| Crystal | Space group | Theory | Result |
|---|---|---|---|
| Ga-doped Si (10^19.97 cm⁻³) grown at 900 °C | - | VASP (PBEsol) | log10 hole carrier concentration (cm-3) 19.97; log10 of the compensating charge density in cm⁻³ 13.64; log₁₀ solid solubility (cm⁻³) 19.88; thermodynamic supersaturation 0.0306 eV |
| BaHgSrTe₃ | Pnma, no. 62 | r2SCAN+rVV10 | volume 35.9 Å³ per atom |